DFT results

r2SCAN meta-GGA predicts that Mg substituting for Al at the (112)[1-10] symmetric tilt grain boundary in θ-CuAl2 (1.21 solute atoms per nm²) (remark: may include another fault beside the boundary; a lower structure may exist) has a shortest Mg–Cu interatomic distance of 2.64 angstrom, a shortest Mg–Al interatomic distance of 2.77 angstrom and an additional expansion perpendicular to the boundary plane vs. the clean boundary of 0.01 angstrom.